DFT results

HSE06-D3(BJ)//r2SCAN+rVV10 predicts that the reaction SnH4(g) → SnH3* + H* (dissociative adsorption) at the two atoms of one dimer (bare Ge and bare Ge) on clean Ge(001)-(2×1) surface (2.56 nm² cell) (remark: not checked against measurements) has a binding energy before reaction (negative if bound) of -0.62 eV and a reaction energy from separated reactants to product of -2.00 eV.

r2SCAN+rVV10 predicts that the etch step (*Si)2(*SiCl)SiCl + HCl(g) → (*Si)(*SiCl)SiCl2 + *SiH (HCl breaking the Si-Si back bond; doped with P; P in place of a subsurface Si, two bonds from the site) on Cl-terminated Si(100)-(2×1) (one Cl per dimer atom) (1.18 nm² cell) (remark: not checked against measurements; a state is metallic, and so sensitive to the k-mesh) has a binding energy of the reactant to the surface (negative if bound) of -0.13 eV and an E(product) − E(separated reactants) at the best site found of 0.07 eV.

HSE06-D3(BJ)//r2SCAN+rVV10 predicts that the reaction O-SbCl2* + H2O → O-SbCl(OH)* + HCl (co-reactant's ligand exchange; following O-H* + SbCl3 → O-SbCl2* + HCl; the grafted Sb is bonded to one O of the surface) on α-cristobalite SiO2(101) with 4.9 single Si-OH groups per nm² (1.63 nm² cell) (remark: not checked against measurements) has a binding energy before reaction (negative if bound) of -0.76 eV, a net reaction energy including product desorption, from separated reactants to separated products of 0.51 eV, an overall reaction energy at the best site found, separated reactants to separated products of 0.40 eV, an energy of reaction from isolated reactants to adsorbed products, before any product desorbs of 0.09 eV and an energy of desorption of the gaseous product of 0.42 eV.

r2SCAN+rVV10 gives the etch step (*N)Si(OH)3 + H2O(g) → *NH + Si(OH)4(g) (H2O breaking the last Si-N back bond, with a neighbouring group of the surface as the proton's relay; once the site has reacted with 2 H2O) on a-Si3N4 with 4.3 NH2/nm² and 4.3 NH/nm² (at the Si that starts bonded to O at 1.62, O at 1.64, O at 1.64 and N at 1.75 Å, whose 1.75 Å bond breaks, 1.16 nm² cell) (remark: not checked against measurements; one patch of a glass that a learned potential made; one site of one small amorphous model; the surface is metastable, as it has a lower form) a binding energy of the reactant to the surface (negative if bound) of -0.59 eV.